Simulation summary

SrCu3Si2 (P63/mmc), (10-10) surface, 10.4 Å film
functional: HISS
calculated band gap: 0.00 eV

NiCu2Al2 (Cm), (010) surface, 3.5 Å film
functional: r2SCAN+rVV10
remark: doubtful
density of states within about 0.2 eV of the Fermi level: 0.328 states/eV per atom